First-principles data

Sn5Ge7 (Cm, No. 8) by MACE-MPA-0 (machine-learned potential) => softest optical mode frequency at q = 0 (negative if unstable) 36.58 cm⁻¹
GaTaO4 (Pmc2_1, No. 26) by MACE-MPA-0 (machine-learned potential) => softest optical mode frequency at q = 0 (negative if unstable) 27.30 cm⁻¹